DFT results

r2SCAN+rVV10 run on ferroelectric o-phase (Pca21) Hf0.5Zr0.5O2 (001) layer between two grounded Mo (110) contacts, 8 cation planes thick, ordered alloy, bcc Mo strained to fit the film, abrupt single-domain model, polarization counted from cubic fluorite, polarized from bottom to top, with one O vacancy between cation planes 2 and 3 from the bottom, on a site that is fourfold in the bulk, one per 79 Å², neutral cell (remark: not checked against measurements) finished: vacancy–Zr NN distance in the optimized structure = 2.09 Å, vacancy–O NN distance in the optimized structure = 2.39 Å, vacancy–Hf NN distance in the optimized structure = 2.22 Å
r2SCAN+rVV10 run on a shorted capacitor of polar (Pca21) Hf0.5Zr0.5O2 (111) between Rh(111) electrodes, 6 cation planes thick, ordered alloy, fcc Rh strained to fit the film, abrupt single-domain model, polarization counted from cubic fluorite, polarized from bottom to top, with one O vacancy just under cation plane 6 from the bottom (by its place in the cubic fluorite), on a site that is threefold in the bulk, one per 45 Å², neutral cell (remark: not checked against measurements) finished: vacancy–Zr NN distance in the optimized structure = 2.20 Å, vacancy–O NN distance in the optimized structure = 2.10 Å, vacancy–Hf NN distance in the optimized structure = 2.14 Å
r2SCAN+rVV10 run on ferroelectric o-phase (Pca21) Hf0.5Zr0.5O2 (111) layer between two grounded Ru (0001) contacts, 6 cation planes thick, ordered alloy, hcp Ru strained to fit the film, abrupt single-domain model, polarization counted from cubic fluorite, polarized from bottom to top, with one O vacancy in the outermost layer at the bottom interface, one per 45 Å², neutral cell (remark: not checked against measurements) finished: vacancy–Zr NN distance in the optimized structure = 2.08 Å, vacancy–Ru NN distance in the optimized structure = 1.79 Å, vacancy–O NN distance in the optimized structure = 2.20 Å, vacancy–Hf NN distance in the optimized structure = 2.04 Å
r2SCAN+rVV10 run on MFM capacitor at V = 0 (film: Pca21 Hf0.5Zr0.5O2 (001), both electrodes: TaN (111) with Ta termination), 8 cation planes thick, ordered alloy, rock-salt TaN strained to fit the film, abrupt single-domain model, polarization counted from cubic fluorite, polarized from bottom to top, with one O vacancy in the outermost layer at the top interface, one per 79 Å², neutral cell (remark: not checked against measurements; an electrode reconstructed) finished: vacancy–Zr NN distance in the optimized structure = 2.02 Å, vacancy–Ta NN distance in the optimized structure = 2.26 Å, vacancy–O NN distance in the optimized structure = 2.66 Å, vacancy–Hf NN distance in the optimized structure = 2.20 Å
r2SCAN+rVV10 run on MFM capacitor at V = 0 (film: Pca21 Hf0.5Zr0.5O2 (001), both electrodes: TiN (111) with Ti termination), 8 cation planes thick, ordered alloy, rock-salt TiN strained to fit the film, abrupt single-domain model, polarization counted from cubic fluorite, polarized from bottom to top, with one O vacancy between cation planes 5 and 6 from the bottom, on a site that is fourfold in the bulk, one per 79 Å², neutral cell (remark: not checked against measurements; the film became distorted at an interface) finished: vacancy–Zr NN distance in the optimized structure = 2.13 Å, vacancy–O NN distance in the optimized structure = 2.41 Å, vacancy–Hf NN distance in the optimized structure = 2.21 Å
r2SCAN+rVV10 run on short-circuited metal-ferroelectric-metal capacitor with (001)-oriented Pca21 Hf0.5Zr0.5O2 and RhAl(110) electrodes, 8 cation planes thick, ordered alloy, CsCl-type RhAl strained to fit the film, abrupt single-domain model, polarization counted from cubic fluorite, polarized from bottom to top, with one O moved from the film's outermost layer into the electrode at the top interface, one per 79 Å², neutral cell (remark: not checked against measurements; an electrode reconstructed; the defect is spread over several sites) finished: vacancy–Zr NN distance in the optimized structure = 2.16 Å, vacancy–Rh NN distance in the optimized structure = 1.69 Å, vacancy–O NN distance in the optimized structure = 2.44 Å, vacancy–Hf NN distance in the optimized structure = 1.91 Å, vacancy–Al NN distance in the optimized structure = 2.50 Å, distance from the moved O to the nearest Rh (after relaxation) = 2.17 Å
r2SCAN+rVV10 run on ferroelectric o-phase (Pca21) ZrO2 (111) layer between two grounded Ru (0001) contacts, 6 cation planes thick, hcp Ru strained to fit the film, abrupt single-domain model, polarization counted from cubic fluorite, polarized from bottom to top, with one O vacancy in the outermost layer at the top interface, one per 46 Å², neutral cell (remark: not checked against measurements) finished: vacancy–Zr NN distance in the optimized structure = 2.00 Å, vacancy–Ru NN distance in the optimized structure = 1.98 Å, vacancy–O NN distance in the optimized structure = 2.18 Å